First-principles data

Formula	Symmetry	Functional	Result
BaSrRu2Si2	P4mm, no. 99	r2SCAN+rVV10	unscreened plasma energy of free electrons 2.01 eV; least unscreened plasma energy over polarisations 1.70 eV; lowest plasmon 12.10 eV; sunlight absorbed by an opaque piece 58 %; daylight through a 10 nm film 46 %; width of hyperbolic range 0.00 eV
BiSc4Te3	Cmmm, no. 65	r2SCAN+rVV10	unscreened plasma energy of free electrons 4.18 eV; lowest plasmon 16.77 eV; sunlight absorbed by an opaque piece 57 %; daylight through a 10 nm film 52 %; width of hyperbolic range 0.00 eV; mean interband ε2 from 800 to 2500 nm 5.4
Ba2NiCuSb2	P-6m2, no. 187	r2SCAN+rVV10	unscreened plasma energy of free electrons 2.82 eV; least unscreened plasma energy over polarisations 0.22 eV; lowest plasmon 11.16 eV; sunlight absorbed by an opaque piece 61 %; daylight through a 10 nm film 44 %; width of hyperbolic range 0.27 eV
Cu3Si	Pmmn, no. 59	DFT (r2SCAN)	unscreened plasma energy of free electrons 7.23 eV; least unscreened plasma energy over polarisations 6.53 eV; plasmonic quality −ε1/ε2 at 633 nm 0.16; sunlight absorbed by an opaque piece 32 %; daylight through a 10 nm film 37 %; mean interband ε2 from 800 to 2500 nm 20